Simulation summary

Q: What does r2SCAN meta-GGA give for MgCoSn2O6 in R3?
A: The magnetic moment is 0.30 μB/atom.